## amorphous InGaZnO_x (In/Ga/Zn molar ratio 2/1/3), Zn atom (bonded to 4 O at 1.93 to 2.16 Å) (the lower in coupling of 2 such), defect-free, quenched sample 6
HSE06 on r²SCAN geometries results
remark: such values missed their lab check; a learned potential made the glass
⁶⁷Zn quadrupole coupling constant (C_Q): -19.9 MHz

## a-InZnO (In:Zn = 1:2), Zn atom (with a share of the trapped electrons; neighbours O at 1.94, 1.97 and 2.07 Å; nearest metal Zn at 2.51 Å; 1.54 Å from the defect) at an O vacancy (charge 0; the missing O was bonded to 2 In and 2 Zn; nearest metals Zn at 1.5 Å, Zn at 1.6 Å, In at 2.3 Å, In at 2.6 Å and Zn at 2.9 Å)
r2SCAN results
remark: such values missed their lab check; a learned potential made the glass; the sign means little, as η is near 1
⁶⁷Zn quadrupole coupling constant (C_Q): 15.1 MHz
η$_Q$: 0.99